| Crystal | Space group | Theory | Volume [Å³/atom] |
|---|---|---|---|
| BaMgTeSe | P63mc | HSEsol | 35.4 |
| β-PtAl | - | DFT-PBE | 14.8 |